DFT results

| Formula | Space group | Method | Mass density [g cm⁻³] | Signed distance to the hull of all other phases (positive above) [meV/atom] | Cohesive energy Ec [eV per atom] | Electronic density of states at the Fermi level N(EF) [per eV per atom] |
|---|---|---|---|---|---|---|
| CuO6Ru2 | #136 | DFT (r2SCAN) | 6.50 | -16 | 4.73 | 0.42 |